DFT results

Q: What does DFT (LDA) give for a neutral Sc vacancy in YScO2 [R-3m] (28-atom cell, from the pure elements) (remark: doubtful: it includes the strain energy of another functional's geometry)?
A: The E_f is 2.97 eV.

Q: What does DFT (LDA) give for CuGeAsSe [R3m]?
A: The N(E) within ~0.4 eV of E_F is 0.197 states/eV per atom.

Q: What does mBEEF give for Ir substituting for Sb (3-fold site) in stibnite Sb2S3 [Pnma] (1 in 24) (remark: doubtful: it includes the strain energy of another functional's geometry)?
A: The ΔE_sub is 1.10 eV.

Q: What does DFT-PBEsol give for ordered CdS0.2Te0.4Se0.4 [C2/m]?
A: The formation energy is -0.38 eV atom⁻¹.

Q: What does MACE-MPA-0 (machine-learned potential) give for CdHg2Te3 (010) [Cc] (film 13.8 angstroms in thickness)?
A: The surface energy γ is 0.13 J/m².

Task: estimate the DFT-HSE06 result for Ba4Sr2N3H3 [C2/m].
Answer: formation energy -0.54 eV atom⁻¹

Task: estimate the DFT-r2SCAN result for Hf5Fe2Au [I4/mcm].
Answer: lattice parameter a 7.205 Å and unit-cell edge length c 11.29 Å

Q: What does DFT-r2SCAN give for a silver dopant on a nickel site in D019 Ni3In (with 5.56% silver) (remark: doubtful)?
A: The spin polarisation of the electronic states near the Fermi level is -36.38 % and the net magnetic moment of the simulation cell (spin only) is 3.682 μ_B.

Task: estimate the DFT-PBEsol result for Au substituting for Co in CsCl-type CoSi [Pm-3m] (6.25% Au).
Answer: N(E) within ~0.4 eV of E_F 0.729 states/eV per atom, spin polarisation of the electronic states near the Fermi level -26.45 %, net magnetic moment of the simulation cell (spin only) 5.713 μ_B and highest spin magnetic moment among all atomic sites 0.539 μ_B

Q: What does DFT-HSE06 give for Sr6AlGaO2 [Fm-3m]?
A: The mean atomic volume is 27.4 Å³ per atom.

Q: What does DFT-HSE06 give for Ba substituting for Ti in L12 TiPt3 [Pm-3m] (1 in 8) (remark: doubtful)?
A: The ΔE_sub is 3.39 eV.

Q: What does PET-MAD-S 1.6 (machine-learned potential) give for a cesium dopant on a barium site in Ba2WInO6 [Fm-3m] (1 of 8 replaced)?
A: The ΔE_sub is 1.28 eV.

Q: What does DFT-PBEsol give for CsAuTeSe2 [C2/c]?
A: The hole eff. mass (directional harmonic avg.) is 0.419 m_e, the modulus of rigidity (Hill average) is 8.09 GPa, the Hill Young's modulus E_H is 21.01 GPa, the ν_VRH is 0.299 and the polycrystalline longitudinal sound velocity is 2.095 km/s.

Q: What does DFT-HSE06 give for AgZnGa (100) [I4mm] (film 12.1 angstroms in thickness) (remark: doubtful)?
A: The N(E) within ~0.2 eV of E_F is 0.204 states/eV per atom.

Task: estimate the r2SCAN+rVV10 result for Hf3RhCo2Al3 (10-10) [P-62m] (film 17.8 angstroms in thickness).
Answer: surface energy γ 2.62 J/m²

Task: estimate the PBEsol+D3 result for Sb4SiSe2S6 [R3m].
Answer: hole eff. mass (directional harmonic avg.) 0.612 m_e and E_mix (ref. Sb4SiSe8 and Sb4SiS8, both F-43m) 2.939 meV per atom

Task: estimate the r2SCAN+rVV10 result for LaY3Lu2N6 [C2].
Answer: mean atomic volume 14.8 Å³ per atom

Task: estimate the vdW-DF3-opt2 result for Hf2Ti4In2C (101) [I4/mmm] (film 19.6 angstroms in thickness).
Answer: work function φ 4.49 eV

Task: estimate the DFT-HSE06 result for ZrSnO4 (110) [C2/c] (film 9.2 angstroms in thickness).
Answer: theoretical band gap 4.40 eV

Q: What does DFT (LDA) give for Fe2Al (001) [I4_1/amd] (film 11.2 angstroms in thickness) (remark: doubtful: it includes the strain energy of another functional's geometry)?
A: The surface energy γ is 2.14 J/m².

Q: What does PET-MAD-S 1.6 (machine-learned potential) give for In3BiTe4 [I4/mmm]?
A: The bulk modulus B is 38 GPa.

Q: What does PET-OMat-S (machine-learned potential) give for the (100) surface of YNi2B2C [I4/mmm] (3.5 Å film)?
A: The surface energy γ is 1.99 J/m².

Task: estimate the r2SCAN50 result for PbCdSeTe [P1].
Answer: theoretical largest spacing between adjacent energy levels near the Fermi level 2.892 eV and theoretical HOMO-LUMO gap 2.892 eV

Q: What does MACE-MPA-0 (machine-learned potential) give for TiCoAl (001) [Cmcm] (film 10.0 angstroms in thickness)?
A: The surface energy γ is 1.91 J/m².